Calculated properties

Crystal & Symmetry & System & Method & Result \\
\hline
OsBr4 & Pbca & 189Os Mössbauer spectrum & r2SCAN+rVV10 & Os Mössbauer isomer shift with respect to the ¹⁸⁹Ir source 1.01 mm/s \\
orthorhombic Y3Ni4Ga4 & Immm, #71 & - & DFT-r2SCAN & spontaneous magnetization 0.026 T; spin polarisation at the Fermi level 5 % \\
triclinic manganese(II) hexafluoroarsenate & P-1, #2 & - & r2SCAN+U+rVV10 & ΔE to next VB (same spin) 0.02 eV \\
trigonal AgCdRhCl6 & P-31c, #163 & - & r2SCAN shifted to the HSE06 gap & photon energy at which the direct absorption coefficient reaches 1 μm⁻¹ 3.13 eV; computed excess of the optical onset over the energy gap 0.21 eV; photon energy at which the direct absorption coefficient reaches 10 μm⁻¹ 3.19 eV; direct absorption coefficient at 589 nm 0.00 per μm; limiting efficiency of a 0.5-micrometre-thick solar cell based on the direct absorption spectrum 3.1 % \\
monoclinic Ce2P3N7 & C2/c, #15 & - & DFT-r2SCAN & N 2p orbital occupancy per atom 4.1; normalized first moment of the occupied N 2p projected density of states about the VBM -5.06 eV \\
trigonal Ca4Pd2Ag3 & P-3m1, #164 & - & DFT-r2SCAN & zz component of the Pd electric-field-gradient tensor in its principal axis system -6.33 ×10²¹ V/m²; electric field gradient asymmetry η at the palladium nucleus 0.00; magnitude of e²qQ/h at the Pd site 101 MHz; highest Pd NQR frequency 30.3 MHz \\
orthorhombic Ca3Ag6Ga5 & Pmmn, #59 & - & DFT-r2SCAN & plasma frequency 3.83 eV; Fermi velocity vF (rms) 5.66 ×10⁵ m/s; product of electrical resistivity ρ and carrier mean free path λ 20.0 ×10⁻¹⁶ Ω m²; ħω_p,min 3.25 eV; largest principal value of ωp 4.70 eV; electrical resistivity times electron mean free path (ρ·λ) for transport along the best axis 13.7 ×10⁻¹⁶ Ω m² \\
LaRhCu2 & Pmmn & - & DFT-r2SCAN & shear modulus G 27.8 GPa; Young's modulus E 76.1 GPa; Poisson ratio (ν) 0.37; crystal density 8.60 g/cc; B 93.6 GPa; universal anisotropy index A^U 0.69 \\
orthorhombic europium & Cmme, #67 & - & DFT-r2SCAN & interband imaginary permittivity ε″ at 0.5 eV 28; interband imaginary permittivity ε″ at 0.75 eV 31; interband imaginary permittivity ε″ at 1 eV 30; interband imaginary permittivity ε″ at 1.25 eV 22; interband imaginary permittivity ε″ at 1.5 eV 19; interband imaginary permittivity ε″ at 2 eV 14 \\
hexagonal DyZnIn & P63/mmc, #194 & - & DFT-r2SCAN & real part of the dielectric function at 633 nm -1.5; imaginary part of the dielectric constant at a wavelength of 633 nm 12 \\
orthorhombic CaMg2Pt & Cmcm, #63 & - & DFT-r2SCAN & Bader volume averaged over Ca sites 15.6 Å³; Bader volume averaged over Mg sites 12.8 Å³; Bader volume averaged over Pt sites 49.4 Å³ \\
tetragonal Ba4PtAg & P4/mmm, #123 & - & DFT-r2SCAN & Bader volume averaged over Ba sites 35.6 Å³; Bader volume averaged over Pt sites 48.8 Å³; Bader volume averaged over Ag sites 52.0 Å³ \\